Sc<sub>2</sub>YAlN<sub>4</sub> (space group #8), on the lattice of Sc2InAlN4 | r2SCAN+rVV10 | calculated minimum direct energy gap: 1.608 eV
BaAgPbGa2 (space group Imm2) | DFT-r2SCAN | electronic DOS in a window of about ±0.2 eV centered on the Fermi energy: 0.414 states/eV per atom
TiCrP8 (space group C2) | vdW-DF2 | calculated E<sub>g</sub>: 0.00 eV
Ti<sub>4</sub>CO<sub>2</sub>N (space group #123) | DFT-PBEsol | volume: 9.5 A^3/atom
Ti<sub>2</sub>BAs (space group #63) | PET-OMAD-S (machine-learned potential) | formation energy: -0.80 eV/atom
InGa<sub>6</sub>P<sub>4</sub>Sb<sub>3</sub> (space group #8), +1.5% uniaxial strain along [010] | DFT-r2SCAN | E<sub>onset</sub> (α = 10 μm⁻¹): 1.954 eV | reflectance at 589 nm: 38.59 % | index of refraction n for 589 nm light: 4.168 | index of refraction n for 193 nm light: 1.110 | imaginary refractive index (193 nm): 2.592
CdI2-type vanadium ditelluride, -3% biaxial strain in the (0001) plane | MS0 | magnetization M: 0.46 μB per atom
Mn3FePt4 (space group P4/mmm) | DFT-PBEsol (remark: not the ground state) | elastic stiffness c13: 175.9 GPa | elastic stiffness c33: 270.1 GPa | elastic stiffness c44: 112.0 GPa | largest single-site spin moment (m<sub>max</sub>): 3.721 Bohr magnetons | Poisson's ratio (Hill): 0.318 | speed of sound (longitudinal, polycrystalline): 4.332 km/s
ordered Zn<sub>0.375</sub>Cd<sub>0.625</sub>Se<sub>0.5</sub>Te<sub>0.5</sub> (space group #8) | Stillinger-Weber (force field) (remark: without LO-TO splitting) | highest-frequency Γ mode without LO–TO splitting: 298 cm^-1
CuMoFe<sub>2</sub>Pt<sub>4</sub> (space group #123) | CHGNet 0.3.0 (machine-learned potential) | volume: 14.3 A^3/atom
ordered Cd<sub>0.2</sub>Zn<sub>0.8</sub>Se<sub>0.2</sub>Te<sub>0.8</sub> (space group #44) | SevenNet-l3i5 (machine-learned potential) | formation energy: -0.52 eV/atom
AgGa5 (space group I4/mcm) | DFT-HSE06 (remark: without LO-TO splitting) | highest-frequency Γ mode without LO–TO splitting: 205 cm^-1
germanium disulfide (space group #122), +1% biaxial strain in the (100) plane | DFT-PBEsol | calculated E<sub>g</sub>: 2.34 eV [experiment: unstrained GeS2 (amorphous): optical gap 3.07 eV]
ZrSi2 (space group Cmcm), -1% biaxial strain in the (010) plane | PET-MAD-S 1.6 (machine-learned potential) | ΔE vs. the undeformed cell: 2.963 meV/atom | average in-plane stress (σ<sub>xx</sub> + σ<sub>yy</sub>)/2 (tensile > 0): -2.879 GPa
Na<sub>3</sub>ClI<sub>2</sub> (space group #44) | DFT-PBEsol | calculated E<sub>g</sub>: 3.54 eV
RbFeCl3 (space group Pm-3m), +0.75% uniaxial strain along [001] | LDA+U | magnetization M: 0.00 μB per atom